Computed values

[DFT (PBEsol)] Pb2HgS2Te in I-4m2: density = 6.521 g/cm^3, average nearest-neighbor distance ⟨d_NN⟩ = 2.745 angstrom, lattice constant a = 4.466 angstrom, cell parameter along the c axis = 20.60 angstrom, mean bond length between the Pb site and its 4 nearest neighbours = 2.951 angstrom
[r2SCAN meta-GGA] Hf2NbGa2 in P4/mbm: density = 10.69 g/cm^3, average nearest-neighbor distance ⟨d_NN⟩ = 2.633 angstrom, lattice constant a = 7.076 angstrom, cell parameter along the c axis = 3.655 angstrom, mean bond length between the Hf site and its 6 nearest neighbours = 2.791 angstrom
[DFT (PBEsol)] CoAu4Ni2Cu in P4mm (remark: doubtful): density = 15.41 g/cm^3, lattice constant a = 2.781 angstrom, cell parameter along the c axis = 14.33 angstrom
[DFT (PBEsol)] FeCu4CoAl6 in Amm2: density = 5.963 g/cm^3, average nearest-neighbor distance ⟨d_NN⟩ = 2.469 angstrom, lattice constant a = 5.703 angstrom, unit-cell parameter b = 4.127 angstrom, cell parameter along the c axis = 12.56 angstrom, average distance from the Cu site to the atoms in its nearest-neighbour shell = 2.677 angstrom
[HSE06 hybrid DFT] PbHg2ZnTe4 in R3m: density = 6.756 g/cm^3, average nearest-neighbor distance ⟨d_NN⟩ = 2.821 angstrom, lattice constant a = 4.570 angstrom, cell parameter along the c axis = 48.28 angstrom, mean bond length between the Pb site and its 4 nearest neighbours = 3.146 angstrom
[r2SCAN meta-GGA] Ga2AlBN4 in P-6m2: density = 4.838 g/cm^3, average nearest-neighbor distance ⟨d_NN⟩ = 1.822 angstrom, lattice constant a = 3.156 angstrom, cell parameter along the c axis = 9.281 angstrom, mean bond length between the Ga site and its 5 nearest neighbours = 2.021 angstrom
[rev-vdW-DF2] HgSbAs in C2/m: density = 8.079 g/cm^3, average nearest-neighbor distance ⟨d_NN⟩ = 2.718 angstrom, lattice constant a = 11.17 angstrom, unit-cell parameter b = 3.406 angstrom, cell parameter along the c axis = 8.674 angstrom, β (conventional cell) = 98.14 °
[r2SCAN meta-GGA] NaCrHfTe4 in Cm, spins alternating (001) planes: density = 5.767 g/cm^3, average nearest-neighbor distance ⟨d_NN⟩ = 2.857 angstrom
[r2SCAN meta-GGA] LiAg2TaSe4 in P222: density = 5.690 g/cm^3, average nearest-neighbor distance ⟨d_NN⟩ = 2.527 angstrom
[DFT (PBEsol)] HgF2 in P42/mnm: density = 7.889 g/cm^3, lattice constant a = 5.226 angstrom, cell parameter along the c axis = 3.678 angstrom, mean bond length between the Hg site and its 6 nearest neighbours = 2.307 angstrom
[r2SCAN meta-GGA] La2Sn2O7 pyrochlore, -3% uniaxial strain along [001]: density = 6.828 g/cm^3, average nearest-neighbor distance ⟨d_NN⟩ = 2.138 angstrom, distance from tin to the closest atom in its first coordination shell = 2.066 angstrom, longest Sn bond length in the first coordination shell = 2.089 angstrom, mean transverse strain ε_trans = 0.939 %
[DFT (PBEsol)] SrZrFe4Ge4 in C2/m: density = 7.206 g/cm^3, average nearest-neighbor distance ⟨d_NN⟩ = 2.445 angstrom, lattice constant a = 11.16 angstrom, unit-cell parameter b = 4.041 angstrom, cell parameter along the c axis = 7.633 angstrom, β (conventional cell) = 112.0 °
[r2SCAN meta-GGA] Hf7Si in I4/mmm: density = 12.71 g/cm^3, average nearest-neighbor distance ⟨d_NN⟩ = 2.969 angstrom, lattice constant a = 5.066 angstrom, cell parameter along the c axis = 13.01 angstrom, average distance from the Hf site to the atoms in its nearest-neighbour shell = 3.157 angstrom
[DFT (PBEsol)] Ru3Ag2Mn7 in P3m1: density = 10.19 g/cm^3, average nearest-neighbor distance ⟨d_NN⟩ = 2.461 angstrom, lattice constant a = 2.604 angstrom, cell parameter along the c axis = 25.07 angstrom, mean bond length between the Mn site and its 12 nearest neighbours = 2.567 angstrom
[DFT (PBEsol)] Eu3SnZnTe5 in R3m: density = 6.969 g/cm^3, average nearest-neighbor distance ⟨d_NN⟩ = 3.097 angstrom, lattice constant a = 4.399 angstrom, cell parameter along the c axis = 54.51 angstrom, mean bond length between the Eu site and its 6 nearest neighbours = 3.179 angstrom
[r2SCAN meta-GGA] VFeCoGa in P4_222 (remark: doubtful: the cells may be in different spin or electronic states, so their differences needn't come from the stated change): density = 8.185 g/cm^3, average nearest-neighbor distance ⟨d_NN⟩ = 2.480 angstrom, lattice constant a = 5.751 angstrom, cell parameter along the c axis = 5.777 angstrom
[r2SCAN meta-GGA] CuRhAl12 in R-3: density = 3.847 g/cm^3, average nearest-neighbor distance ⟨d_NN⟩ = 2.718 angstrom, lattice constant a = 7.324 angstrom, cell parameter along the c axis = 13.66 angstrom, mean bond length between the Rh site and its 12 nearest neighbours = 2.741 angstrom
[HSE06 hybrid DFT] Mg4Nb2S9 in P63/m: density = 3.088 g/cm^3, average nearest-neighbor distance ⟨d_NN⟩ = 2.367 angstrom, lattice constant a = 6.350 angstrom, cell parameter along the c axis = 17.60 angstrom, average distance from the S site to the atoms in its nearest-neighbour shell = 2.532 angstrom
[HSE06+D3] MoF6 in P-31m: density = 3.269 g/cm^3, average nearest-neighbor distance ⟨d_NN⟩ = 1.822 angstrom, distance from molybdenum to the closest atom in its first coordination shell = 1.822 angstrom, longest Mo bond length in the first coordination shell = 1.822 angstrom; vs measured: MoF6 (orthorhombic, Pnma): density 3.519 g/cm³ (77.16 K)
[r2SCAN meta-GGA] Pb4Sn3Te7 in R3m: density = 7.290 g/cm^3, average nearest-neighbor distance ⟨d_NN⟩ = 3.219 angstrom, lattice constant a = 4.571 angstrom, cell parameter along the c axis = 78.49 angstrom, mean bond length between the Te site and its 6 nearest neighbours = 3.234 angstrom
[DFT (PBEsol)] Rb2CsNbO4 in Ama2: density = 3.856 g/cm^3, average nearest-neighbor distance ⟨d_NN⟩ = 2.206 angstrom, lattice constant a = 8.316 angstrom, unit-cell parameter b = 8.340 angstrom, cell parameter along the c axis = 11.44 angstrom
[DFT (PBEsol)] Fe4Pt3Ag2 in C2/m: density = 13.56 g/cm^3, average nearest-neighbor distance ⟨d_NN⟩ = 2.603 angstrom, lattice constant a = 8.511 angstrom, unit-cell parameter b = 3.862 angstrom, cell parameter along the c axis = 7.993 angstrom, β (conventional cell) = 107.3 °
[r²SCAN+D3(BJ)] ordered Sn0.75Ge0.25Se2 in P-3m1: density = 5.773 g/cm^3, average nearest-neighbor distance ⟨d_NN⟩ = 2.639 angstrom, lattice constant a = 7.545 angstrom, cell parameter along the c axis = 6.188 angstrom, mean bond length between the Ge site and its 6 nearest neighbours = 2.596 angstrom
[r2SCAN meta-GGA] In4Hf2WO12 in P1: density = 8.575 g/cm^3, average nearest-neighbor distance ⟨d_NN⟩ = 2.064 angstrom, lattice constant a = 6.130 angstrom, unit-cell parameter b = 6.243 angstrom, cell parameter along the c axis = 6.314 angstrom, mean bond length between the W site and its 6 nearest neighbours = 2.068 angstrom
[r2SCAN meta-GGA] Au5ScS4 in P-1: density = 9.100 g/cm^3, average nearest-neighbor distance ⟨d_NN⟩ = 2.352 angstrom, lattice constant a = 4.052 angstrom, unit-cell parameter b = 7.207 angstrom, cell parameter along the c axis = 7.601 angstrom, mean bond length between the Sc site and its 6 nearest neighbours = 2.641 angstrom
[r2SCAN meta-GGA] ScIr2Hf in Fm-3m: density = 14.79 g/cm^3, average nearest-neighbor distance ⟨d_NN⟩ = 2.809 angstrom, lattice constant a = 6.487 angstrom, mean bond length between the Hf site and its 8 nearest neighbours = 2.809 angstrom
[r2SCAN meta-GGA] NbCr4Mo2 in R-3m: density = 8.624 g/cm^3, average nearest-neighbor distance ⟨d_NN⟩ = 2.521 angstrom, lattice constant a = 4.253 angstrom, cell parameter along the c axis = 18.17 angstrom, mean bond length between the Nb site and its 8 nearest neighbours = 2.635 angstrom
[r2SCAN meta-GGA] Sn4C2AsSe in P-6m2: density = 7.204 g/cm^3, average nearest-neighbor distance ⟨d_NN⟩ = 2.566 angstrom, lattice constant a = 3.674 angstrom, cell parameter along the c axis = 12.88 angstrom, mean bond length between the Sn site and its 3 nearest neighbours = 2.490 angstrom
[r2SCAN meta-GGA] Cu2NiAl3 in P4/mmm: density = 5.929 g/cm^3, average nearest-neighbor distance ⟨d_NN⟩ = 2.516 angstrom, lattice constant a = 2.949 angstrom, cell parameter along the c axis = 8.592 angstrom, mean bond length between the Cu site and its 14 nearest neighbours = 2.711 angstrom
[r2SCAN meta-GGA] Nb5IrGa2 in I4/mmm: density = 9.923 g/cm^3, average nearest-neighbor distance ⟨d_NN⟩ = 2.790 angstrom, lattice constant a = 4.775 angstrom, cell parameter along the c axis = 11.69 angstrom, mean bond length between the Nb site and its 14 nearest neighbours = 2.983 angstrom
[rev-vdW-DF2] CaS2C2O6Cl6 in R-3: density = 2.320 g/cm^3, average nearest-neighbor distance ⟨d_NN⟩ = 1.657 angstrom, lattice constant a = 5.662 angstrom, cell parameter along the c axis = 33.80 angstrom, average distance from the Cl site to the atoms in its nearest-neighbour shell = 1.766 angstrom
[DFT (PBEsol)] CoNiCu3 in Fmm2, Fmm2 order: density = 9.359 g/cm^3, average nearest-neighbor distance ⟨d_NN⟩ = 2.447 angstrom, lattice constant a = 3.538 angstrom, unit-cell parameter b = 10.53 angstrom, cell parameter along the c axis = 17.62 angstrom